Calculated properties

## freestanding (100)-oriented antipolar Pbca ZrO2 thin film with a thickness of 6 cation layers, 2 O replaced with 2 NH per face per 27 Å² surface unit cell, indices based on a 10.1 × 5.3 × 5.1 Å unit cell
HSE06 on r²SCAN+rVV10 geometries results
remark: not checked against measurements; the bare film is only metastable; sensitive to the arrangement of H
change in ionisation energy from the bare film (from the bulk band edge, mean of both faces): -1.54 eV

## vacuum-separated Hf0.5Zr0.5O2 (111) slab containing 5 cation planes and constructed from the non-centrosymmetric orthorhombic structure (space group Pca2_1), spontaneous polarization along c, Hf/Zr/Hf/Zr plane sequence, 4 H2O/45 Å² adsorbed on each face, 1 H⁺/45 Å² shifted from the + face to the − face
one-shot HSE06 on r²SCAN+rVV10 orbitals and geometries results
remark: not checked against measurements; some molecules are loosely bound and turn easily; sensitive to the arrangement of H
change in ionisation energy from the bare film (from the bulk band edge, mean of both faces): -1.56 eV